First-principles data

Calculations on substitutional ruthenium in cubic diamond (C) (neutral) with PBEsol (partly with r2SCAN force constants) + T-matrix (remark: not checked against measurements; from a small supercell, whose images affect the defect strongly) yield a phonon frequency at the scattering resonance of 6.1 THz.
Calculations on the silicon interstitial in AlN (charge +2) with r2SCAN + T-matrix (remark: not checked against measurements; the defect's scattering is probably a little low; a weak resonance can come from the cell's size; rough, as a distortion around the defect is nearly unstable) yield a phonon frequency at the scattering resonance of 2.1 THz.